{"formula": "Y6NiTe2", "sg": "P-62m, #189", "xc": "r2SCAN+rVV10", "bulk resistivity times mean free path along the axis where the product is largest [×10⁻¹⁶ Ω m²]": 113}
{"formula": "Hf6RuGa2", "sg": "P-62m, #189", "xc": "r²SCAN", "theoretical bandgap energy [eV]": 0.00}